First-principles data

the aqueous cleavage of the Ge-H bond of GeF3-H by F⁻, 3 further explicit waters, etchant at 1 mol/L, associative path
functional: PBE0-D3(BJ)/SMD//B3LYP-D4
remark: this method missed its lab check; ωB97M-V's barriers for Ge and SiGe are far above those from measured etch rates
Gibbs energy barrier at 25 °C (largest rise from the reactants or any minimum reached first, even off the path): 86.6 kJ/mol
log10 of the Eyring rate per bond in s⁻¹ (25 °C, 1 mol/L of etchant): -2.4

the aqueous cleavage of the Si-N bond of Si(OH)3-NH2 (a cluster model of silicon nitride) by acetic acid, 3 further explicit waters, etchant at 1 mol/L, associative path
functional: ωB97M-V/SMD//B3LYP-D4
remark: this method missed its lab check; ωB97M-V's Si-N barriers are far below those from measured etch rates
Gibbs energy barrier at 25 °C (largest rise from the reactants or any minimum reached first): 25.0 kJ/mol
log10 of the Eyring rate per bond in s⁻¹ (25 °C, 1 mol/L of etchant): 8.4

oxidation by aqueous H2O2 of the Si–Si bond in silicon modeled as a Si(SiH3)(OH)2–SiH3 cluster, explicit solvation by 3 extra H2O, etchant conc. 1 M, nonconcerted oxidation, alternate mechanism to the lowest found
functional: LC-ωPBE-D3(BJ)/SMD//B3LYP-D4
remark: this method missed its lab check
Gibbs energy barrier at 25 °C (largest rise from the reactants or any minimum reached first): 116.1 kJ/mol

aqueous cleavage of the Hf-O bond of Hf(OH)3-OY(OH)2(H2O) (a cluster model of doped or mixed HfO2) by water, hydrolysis pathway, in pure water, 3 extra water molecules treated explicitly
functional: LC-ωPBE-D3(BJ)/SMD//B3LYP-D4
remark: this method missed its lab check; the metal has fewer neighbors than in many solids, so may react far more easily than its film; the metal may hold too few waters; ωB97M-V's barriers on metals are below measured ones; forms with a further bridge, which can be much lower, were left out
Gibbs energy barrier at 25 °C (largest rise from the reactants or any minimum reached first): 60.9 kJ/mol
log10 of the Eyring rate per bond in s⁻¹ (25 °C, in pure water): 2.1

Si–O bond scission via acidic hydrolysis with H3O⁺(aq) in the SiF3–OB(OH)2 cluster model of borosilicate glass, 3 added explicit waters, c(etchant) = 1 mol/L, associative path instead of the lowest path located
functional: LC-ωPBE-D3(BJ)/SMD//B3LYP-D4
remark: this method missed its lab check; rough, as a constrained structure stands in for a saddle; probably too high, as the hydronium must stay beside the bond
Gibbs energy barrier at 25 °C (largest rise from the reactants or any minimum reached first): 75.7 kJ/mol

reaction of HF2⁻(aq) with the low-k SiOCH model cluster Si(OH)F2-CH3 that cleaves the Si–C bond, 3 added explicit waters, c(etchant) = 1 mol/L, associative path instead of the lowest path located
functional: DLPNO-CCSD(T)/CBS//B3LYP-D4 plus ωB97M-V/SMD solvation
remark: this method missed its lab check
Gibbs energy barrier at 25 °C (largest rise from the reactants or any minimum reached first): 144.8 kJ/mol

Si-Si bond cleavage in SiH2(SiH3)-SiH3 (a cluster model of silicon) by NH2O⁻ in aqueous solution, 3 additional explicit H₂O, etchant at 1 mol L⁻¹, associative reaction path
functional: ωB97M-V/SMD//B3LYP-D4
remark: this method missed its lab check
Gibbs energy barrier at 25 °C (largest rise from the reactants or any minimum reached first): 62.6 kJ/mol
log10 of the Eyring rate per bond in s⁻¹ (25 °C, 1 mol/L of etchant): 1.8
log10 of the second-order Eyring rate constant per bond in L mol⁻¹ s⁻¹ (25 °C, dilute limit): 1.8

Si-Si bond cleavage in Si(SiH3)F2-SiH3 (a cluster model of silicon) by HF2⁻ in aqueous solution, 3 added explicit waters, c(etchant) = 1 mol/L, associative path instead of the lowest path located
functional: r²SCAN-D4/SMD//B3LYP-D4
remark: this method missed its lab check; the vibrations don't confirm a saddle
Gibbs energy barrier at 25 °C (largest rise from the reactants or any minimum reached first): 55.8 kJ/mol

the aqueous cleavage of the Zn-O bond of Zn(OH)(H2O)2-OZn(OH)(H2O)2 (a cluster model of an oxide of In, Ga, Zn or Sn, such as IGZO or ITO) by Cl⁻, 3 further explicit waters, etchant at 1 mol/L, a path on which the metal first binds the new group
functional: LC-ωPBE-D3(BJ)/SMD//B3LYP-D4
remark: this method missed its lab check; the metal has fewer neighbors than in many solids, so may react far more easily than its film; the metal may hold too few waters; ωB97M-V's barriers on metals are below measured ones; forms with a further bridge, which can be much lower, were left out
Gibbs energy barrier at 25 °C (largest rise from the reactants or any minimum reached first): 42.7 kJ/mol
log10 of the Eyring rate per bond in s⁻¹ (25 °C, 1 mol/L of etchant): 5.3

aqueous cleavage of the Si-O bond of SiF3-OSi(CH3)3 (a cluster model of a silylated oxide or low-k film) by F⁻, 3 additional explicit H₂O, etchant at 1 mol L⁻¹, associative reaction path
functional: PBE0-D3(BJ)/SMD//B3LYP-D4
remark: this method missed its lab check
Gibbs energy barrier at 25 °C (largest rise from the reactants or any minimum reached first): 46.0 kJ/mol
log10 of the Eyring rate per bond in s⁻¹ (25 °C, 1 mol/L of etchant): 4.7

the aqueous oxidation of the Si-Si bond of Si(OH)3-SiH3 (a cluster model of silicon) by H2O2, 4 further explicit waters, etchant at 1 mol/L, multistep oxidation
functional: r²SCAN-D4/SMD//B3LYP-D4
remark: this method missed its lab check
Gibbs energy barrier at 25 °C (largest rise from the reactants or any minimum reached first): 53.8 kJ/mol
log10 of the Eyring rate per bond in s⁻¹ (25 °C, 1 mol/L of etchant): 3.4

reaction of GeCl2(OH)–OGeH3 (model compound for GeO2) with HF and the H3O⁺ ion that cleaves the Ge–O linkage in water, microsolvated by 3 additional H2O, c(preassociated etchant) = 1 mol/L, associative path
functional: ωB97M-V/SMD//B3LYP-D4
remark: this method missed its lab check
Gibbs energy barrier at 25 °C (largest rise from the reactants or any minimum reached first): 39.9 kJ/mol
log10 of the Eyring rate per bond in s⁻¹ (25 °C, 1 mol/L of preassociated etchant): 5.8

aqueous cleavage of the Si-N bond of Si(NHSiH3)3-NH2 (a cluster model of silicon nitride) by water (helped by acetic acid), 3 additional explicit H₂O, etchant at 1 mol L⁻¹, associative reaction path
functional: r²SCAN-D4/SMD//B3LYP-D4
remark: this method missed its lab check; ωB97M-V's Si-N barriers are far below those from measured etch rates
Gibbs energy barrier at 25 °C (largest rise from the reactants or any minimum reached first): 44.2 kJ/mol
log10 of the Eyring rate per bond in s⁻¹ (25 °C, 1 mol/L of etchant): 5.1

Ga–N bond cleavage in Ga(OH)2(H2O)-NHGa(OH)2(H2O) (a cluster model of GaN) by NH3 in aqueous solution, 1 M etchant, 3 more waters treated explicitly, bond from the metal to the incoming group forms first
functional: PBE0-D3(BJ)/SMD//B3LYP-D4
remark: this method missed its lab check; the metal has fewer neighbors than in many solids, so may react far more easily than its film; the metal may hold too few waters; ωB97M-V's barriers on metals are below measured ones; forms with a further bridge, which can be much lower, were left out
Gibbs energy barrier at 25 °C (largest rise from the reactants or any minimum reached first): 62.6 kJ/mol
log10 of the Eyring rate per bond in s⁻¹ (25 °C, 1 mol/L of etchant): 1.8

the aqueous cleavage of the Al-O bond of Al(OH)2(H2O)-OAl(OH)2(H2O) (a cluster model of Al2O3) by H2O2 (keeping its O-O bond), 3 further explicit waters, etchant at 1 mol/L, a path on which the metal first binds the new group
functional: ωB97M-V/SMD//B3LYP-D4
remark: this method missed its lab check; the metal has fewer neighbors than in many solids, so may react far more easily than its film; the metal may hold too few waters; ωB97M-V's barriers on metals are below measured ones; forms with a further bridge, which can be much lower, were left out
Gibbs energy barrier at 25 °C (largest rise from the reactants or any minimum reached first): 55.9 kJ/mol
log10 of the Eyring rate per bond in s⁻¹ (25 °C, 1 mol/L of etchant): 3.0

the aqueous cleavage of the Si-Ge bond of Si(GeH3)(OH)2-GeH3 (a cluster model of SiGe) by HCl, 3 further explicit waters, etchant at 1 mol/L, its parts already together, direct path with no adduct
functional: ωB97M-V/SMD//B3LYP-D4
remark: this method missed its lab check; ωB97M-V's barriers for Ge and SiGe are far above those from measured etch rates
Gibbs energy barrier at 25 °C (largest rise from the reactants or any minimum reached first): 94.9 kJ/mol
log10 of the Eyring rate per bond in s⁻¹ (25 °C, 1 mol/L of preassociated etchant): -3.8